YCu3Pd4O12 [Im-3, No. 204] | r²SCAN+U | mean Bader basin volume (Y): 11.9 Å³ | mean Bader basin volume (Cu): 10.1 Å³ | mean Bader basin volume (Pd): 10.9 Å³ | mean Bader basin volume (O): 10.4 Å³
ZnBeTe2 [I-42d] | GW (G₀W₀@r²SCAN) | calculated band gap: 3.16 eV
Rb2TbSbTe4 [P2/m, No. 10] | r²SCAN+rVV10 shifted to the HSE06 gap | refractive index at long wavelengths: 2.97 | electronic permittivity: 8.83 | refractive index at 589 nm: 3.96 | birefringence at long wavelengths: 0.384 | birefringence at 589 nm: 1.199 | onset of direct absorption at 1 per μm: 1.93 eV
Ag2ZrTeO6 [R-3, No. 148] | r²SCAN shifted to the HSE06 gap | refractive index at 589 nm (across c): 2.15 | refractive index at 589 nm (along c): 2.13
CsSrF3 [R-3c] | r2SCAN | nearest neighbours (Sr–F): 2.39 Å | nearest neighbours (Cs–F): 3.08 Å
Ti3Fe2Co [P4/mmm, No. 123] | r2SCAN | calculated band gap: 0.00 eV
Sc6Te2S [C2/m, No. 12] | r2SCAN | elastic constant (C44): 57.3 GPa | elastic constant (C55): 38.7 GPa | elastic constant (C66): 65.0 GPa | elastic constant (C15): -7.9 GPa | elastic constant (C25): -2.3 GPa | elastic constant (C35): 8.4 GPa
Ni3Rh2B2 [C2/m] | r2SCAN | nearest neighbours (Ni–B): 1.99 Å | nearest neighbours (Rh–B): 2.14 Å
CaMnRhGe2 [I-4m2, No. 119] | r2SCAN | electrons per atom (filled shells, Mn 3d): 5.6 | band centre from the Fermi level (filled shells, Mn 3d): -2.87 eV | electrons per atom (filled shells, Rh 4d): 8.5 | band centre from the Fermi level (filled shells, Rh 4d): -2.69 eV | electrons per atom (filled shells, Ge 4s): 1.5 | band centre from the Fermi level (filled shells, Ge 4s): -9.05 eV
Ta2Ru5GaB2 [P4/mbm, No. 127] | r2SCAN | states at the Fermi level: 0.35 per eV per atom
CsKAgBr3 [P2_1/m, No. 11] | HSE06 | calculated least direct gap: 3.88 eV | calculated band gap with spin-orbit coupling: 3.79 eV
Y4ScMg5 [P4/mmm, No. 123] | r2SCAN | field gradient Vzz (Sc): 0.41 ×10²¹ V/m² | field gradient's asymmetry (Sc): 0.00 | quadrupole coupling size (Sc): 2.17 MHz | highest NQR line (Sc): 0.465 MHz